First-principles data

Crystal	Space group	Case	Theory	Remark	Result	measured
t-AlF3	-	interstitial Cl atom	the study of a defect (r²SCAN, against HSE06's band edges)	-	defect's formation energy in mid-gap, under the growth that favours it 4.35 eV; mid-gap cost of interstitial Cl from its element 3.15 eV	-
MoSc3N4	P2/c, no. 13	-	r²SCAN+rVV10	-	largest atomic moment 0.89 μB; magnetisation 0.00 T; lead of parallel spins over the best other order -97 meV per magnetic atom	-
AcRaS2	R-3m, no. 166	(0001) face	PBEsol	-	surface energy 0.8 J/m2	-
Mo2GaB2	I-4m2	-	r²SCAN	-	formation energy -0.4 eV/atom	-
Ag4Tl5LiS10	C2/m, no. 12	-	r²SCAN+rVV10	-	magnetic moment 0.0 μB/atom	-
V18Nb18ScYC38	R-3, no. 148	-	r²SCAN	the magnetic order is undecided	magnetic moment 0.0 μB/atom	-
Cu5La6Sb8	I-4, no. 82	(101) face	r²SCAN	-	surface energy 0.9 J/m2	-
VGd2O2Se2	C2/m, no. 12	(40-1) face	r²SCAN	-	surface energy 0.7 J/m2	-
In4Se3	Pnnm, no. 58	-	a learned potential, on slabs that it relaxed and DFT didn't	-	mean surface energy of the equilibrium shape, from slabs that a learned potential relaxed and DFT didn't 0.50 J/m²; share of the equilibrium shape on its main form of face, from slabs that a learned potential relaxed and DFT didn't 22 %; flatness of the equilibrium shape, from slabs that a learned potential relaxed and DFT didn't 1.15; elongation of the equilibrium shape, from slabs that a learned potential relaxed and DFT didn't 1.28; sphericity of the equilibrium shape, from slabs that a learned potential relaxed and DFT didn't 0.93	-
SnNa4S4	P-421c, no. 114	-	HSE06	-	theoretical band gap 3.2 eV	SnNa4S4 (tetragonal, second modification): band gap = 3.25 eV
Ti2Hg4Te3S	P3m1, no. 156	(0001) face	r²SCAN	-	surface energy 0.1 J/m2	-
Cu5S3	R-3m, no. 166	no spin	r²SCAN	-	density 5.20 g/cm³; cohesive energy 3.75 eV/atom; states at Fermi level 0.283 per eV per atom	-